Calculated properties

PW91 gives Li2TaNbO6 [R3] (remark: doubtful: it includes the strain energy of another functional's geometry) an energy of mixing from LiNbO3 and LiTaO3 in the R3c structure of 1.949 meV/atom.